First-principles data

When CrAl$_{2}$N$_{3}$ (C2/m, No. 12) is calculated with PBE0, the magnetic moment per atom is 0.0 Bohr magnetons per atom.
We ran GGA-PBEsol on ZrMgBaSe$_{4}$ (P4/nbm, No. 125) and found that its lowest optical-branch frequency at the BZ center (negative for an imaginary mode) is 32.45 cm-1, its mean clamped-ion dielectric constant is 5.484, its orientationally averaged refractive index in the long-wavelength limit is 2.342 and its n$_{e}$ − n$_{o}$ is -0.086.
We ran MACE-MPA-0 (machine-learned potential) on AlIn$_{3}$PSb$_{3}$ (R3m, No. 160) and found that its C44 is 16.80 GPa, its ν$_{H}$ is 0.319, its hardness (Vickers, empirical estimate) is 2.872 GPa, its polycrystalline longitudinal sound velocity is 3.783 km s⁻¹, its S-wave velocity of the polycrystalline material is 1.950 km s⁻¹ and its Debye temperature from elastic constants is 205.1 K.
When Ca$_{6}$S$_{5}$Se (C2/m, No. 12) (-3% uniaxial strain along [100], other dimensions held) is calculated with GW (G₀W₀@PBEsol), the calculated energy band gap is 3.7 eV.
We ran GGA-PBEsol on Sc$_{2}$La$_{2}$Ge$_{2}$N (I4/mmm, No. 139) and found that its E$_{f}$ is -1.2 eV per atom.
When RhMg$_{2}$Sr (R3m, No. 160) is calculated with GGA-PBEsol, the C13 is 22.61 GPa, the C33 is 49.41 GPa, the C44 is 16.34 GPa, the direction-averaged ω$_{p}$ is 3.978 eV, the intraband plasma energy for polarisation parallel to the basal plane is 4.311 eV and the ω$_{p}$ ∥ c is 3.212 eV.
When HfNb3N4 (Pmm2) is calculated with HSE06 (remark: doubtful: it includes the strain energy of another functional's geometry), the E$_{f}$ is -1.4 eV per atom.
We ran SevenNet-l3i5 (machine-learned potential) on SrMgAsO4F (C2/c) and found that its E$_{f}$ is -2.5 eV per atom.
When HgNiYGe$_{2}$ (I$\bar{4}$m2, No. 119) is calculated with GGA-PBEsol (remark: without LO-TO splitting), the ω$_{max}$(Γ) is 277 cm-1.
We ran GGA-PBEsol on CaMnSi2O6 (R-3) (-3% uniaxial strain along [11-20], other dimensions held) (remark: without LO-TO splitting) and found that its ω$_{max}$(Γ) is 1054 cm-1.
When Cu5Bi (C2/m) is calculated with PET-MAD-S 1.6 (machine-learned potential), the VRH shear modulus G is 13.63 GPa, the polycrystalline Young's modulus (Hill) is 39.07 GPa, the ν$_{H}$ is 0.433, the polycrystalline longitudinal sound velocity is 3.378 km s⁻¹, the S-wave velocity of the polycrystalline material is 1.160 km s⁻¹ and the Debye temperature from elastic constants is 161.5 K.
When AgPt5 (P4/mmm) is calculated with GGA-PBEsol, the DOS near E$_{F}$ (about ±0.2 eV) is 1.423 states/eV per atom, the direction-averaged ω$_{p}$ is 6.072 eV, the intraband plasma energy for polarisation parallel to the basal plane is 6.686 eV, the ω$_{p}$ ∥ c is 4.606 eV, the orientation-averaged ρλ product is 5.916 10⁻¹⁶ Ω m² and the ρλ perpendicular to the c-axis is 4.783 10⁻¹⁶ Ω m².
When Nb$_{2}$SrBaO$_{6}$ (Fm$\bar{3}$m, No. 225) (at 10 GPa) is calculated with AM05, the DOS near E$_{F}$ (about ±0.2 eV) is 0.219 states/eV per atom.
We ran PBEsol+U on Zn2CdO3 (Immm) and found that its DOS near E$_{F}$ (about ±0.2 eV) is 0.091 states/eV per atom.
When FeIr7 (Fm-3m) (at 20 GPa) is calculated with r²SCAN+SOC (remark: not the ground state), the highest spin magnetic moment among all atomic sites is 3.339 Bohr magnetons and the highest atom-resolved orbital moment m$_{L}$ in absolute value is 0.076 Bohr magnetons.
We ran HSE06 on NaSeO$_{4}$ (P$\bar{1}$, No. 2) and found that its Debye temperature from elastic constants is 289.8 K.